Calculated properties

crystal; case; method; remark; result
amorphous In-Zn-O with In:Zn = 1:1; "O atom (neighbours Zn at 1.93 Å (which has 4 O), Zn at 1.94 Å (3 O), Zn at 2.15 Å (4 O), In at 2.22 Å (5 O); 2.66 Å from the defect) at an O vacancy holding one H (charge +1; as H on metal; the missing O was bonded to 1 In and 3 Zn; nearest metals In at 1.8 Å, Zn at 2.1 Å, Zn at 2.3 Å, Zn at 3.1 Å and Zn at 3.3 Å)"; LAK on r2SCAN geometries; "such values missed their lab check; a learned potential made the glass; includes a lasting rearrangement of the glass"; "quadrupole coupling C_Q of ¹⁷O -3.27 MHz; field-gradient asymmetry η 0.54"
bare monoclinic HfO2(001); "surface O atom (bonded to 2 Hf, and to Hf of the adsorbate; level with the adsorbate-free surface's top heavy atom; one of 2 alike) beside intact adsorbed Hf(NMe2)4, coverage 0.95 per nm²"; r2SCAN on r2SCAN+rVV10 geometries; "the surface is metastable, as it has a lower form; partly dissociated, with a bond stretched by over 18%; includes a rearrangement of the slab"; "Bader charge of O (ground state) -1.32 e; Bader charge of O (with the core hole, counting its charge) -0.79 e"
an O vacancy near the interface of SiO2 on Si0.75Ge0.25(110) strained to Si; 5.1 Å into the amorphous SiO2 from interface 1, at a site bonded to 2 Si; HISS; "one site in one model; a metastable level in HSE06; the carrier is trapped on other atoms nearby; its rebonding leaves an atom further out short of a bond; the defect moves or rebonds away from this site; not converged with the cell's size; the same calculation in HSE06 missed its lab check"; transition level above valence band of Si0.75Ge0.25 (+2/+1) 0.13 eV
4H-SiC(0001), with one H on each top Si atom; "etch step (*C)SiH3 + *Si-H → *C-*Si + SiH4(g), where the two that stay were already bonded before the step (SiH4 leaving, with a neighbour's H; once the site has reacted with 2 H2), 0.98 nm² cell"; RPBE//r2SCAN+rVV10; "r2SCAN+rVV10 missed its lab check on desorption; may include the relief of strain in an etched pit; on the hexagonally stacked one of this polytype's two terraces"; reaction energy (to the separated products) 0.17 eV
fluorinated α-Al2O3(0001), with 15.3 F per nm²; "ligand transfer F* + AlCl(CH3)2 → CH3* + AlFCl(CH3), which hands CH3 to a top Al atom (originally bonded to 3 O and 3 F; already with 1 CH3 in place of as many F), 1.37 nm² cell"; r2SCAN+rVV10; "a surface atom is also pulled from its site; other bonds change too; the product has a lower form"; zero-point correction to the reaction energy (from the separated reactants to the separated products) -0.01 eV
GaN (gallium nitride); Zn_Ga–V_Ga pair, net magnetization 0 μB (q = 0), 1 μB (q = -1), metastable geometry for q = -1; DD-r2SCAN; "the same atoms are lower as another defect; such values missed their lab check"; emission width at 0 K (hole capture at charge -1) 0.49 eV
amorphous-phase Ga2O3; "O atom (bonded to 3 Ga; 3.18 Å from the defect) at interstitial H (charge -1; as H on metal; nearest metals Ga at 1.5 Å, Ga at 2.5 Å, Ga at 2.8 Å, Ga at 3.2 Å and Ga at 3.4 Å)"; r2SCAN meta-GGA; "such values missed their lab check; a learned potential made the glass; usually not the lowest form at this charge"; "quadrupole coupling C_Q of ¹⁷O 5.09 MHz; field-gradient asymmetry η 0.59"
amorphous Ga-Zn-O with Ga:Zn = 5:1; "Ga atom (bonded to 4 O; 3.67 Å from the defect) at interstitial H (charge -1; as a hydroxyl; nearest metals Ga at 2.4 Å, Ga at 2.5 Å, Ga at 2.5 Å, Ga at 2.7 Å and Ga at 2.9 Å)"; r2SCAN meta-GGA; "not checked against measurements; a learned potential made the glass; metals trap two of the electrons; includes a lasting rearrangement of the glass; without the cell's charged background, about 0.2 eV higher per unit of positive charge; with the core hole its sign may differ"; "initial-state Ga 1s binding-energy shift (relative to its element's mean in the defect-free film) 0.46 eV; initial-state Ga 1s binding-energy shift (relative to the same atom without the defect) 0.11 eV"
amorphous mixed oxide of indium, gallium and zinc in the atomic proportions 3:2:1; "Zn atom (bonded to 5 O; 3.16 Å from the defect) at interstitial H (charge +1; as a hydroxyl; nearest metals Ga at 2.5 Å, In at 2.6 Å, In at 2.7 Å, In at 2.8 Å and In at 2.8 Å)"; LAK on r2SCAN geometries; "such values missed their lab check; a learned potential made the glass; the sign means little, as η is near 1"; quadrupole coupling C_Q of ⁶⁷Zn -14.5 MHz
the aqueous oxidation of the Al-P bond of AlCl2(H2O)-PH2 (a cluster model of AlP) by H2O2; 3 further explicit waters, etchant at 1 mol/L, multistep oxidation; PBE0-D3(BJ)/SMD//B3LYP-D4; "this method missed its lab check; includes the metal's uptake of water; the metal may hold too few waters"; "Gibbs energy of the reactant complex relative to the separated reactants (25 °C) 3.7 kJ/mol; Gibbs energy of the first transition state relative to the separated reactants (3 H transfers, 25 °C) 26.8 kJ/mol; Gibbs energy of the first intermediate relative to the separated reactants (with the bond whole and no new group other than water on the metal, 25 °C) -53.7 kJ/mol; Gibbs energy of the second transition state relative to the separated reactants (Al-O forms, 25 °C) -27.1 kJ/mol; Gibbs energy of the second intermediate relative to the separated reactants (with the bond whole and a new group other than water on the metal, 25 °C) -40.4 kJ/mol; Gibbs energy of the third transition state relative to the separated reactants (2 H transfers, 25 °C) -21.8 kJ/mol"
amorphous In-Zn-O with In:Zn = 2:1; "O atom (bonded to 4 In; 2.90 Å from the defect) at an O vacancy holding one H (charge +1; as H on metal; the missing O was bonded to 3 In; nearest metals In at 2.0 Å, In at 2.3 Å, In at 3.4 Å, In at 3.6 Å and In at 3.8 Å)"; HSE06 on r2SCAN geometries; "such values missed their lab check; a learned potential made the glass"; quadrupole coupling C_Q of ¹⁷O 3.14 MHz
gaseous AlH(iPr); name: hydrido(isopropyl)aluminium; G0W0@ωB97X-D3(BJ)//ωB97X-D3(BJ); not checked against measurements; "binding energy of occupied level 13 (counted from the highest, with levels of like energy grouped) 22.4 eV; binding energy of occupied level 14 (counted from the highest, with levels of like energy grouped) 24.7 eV"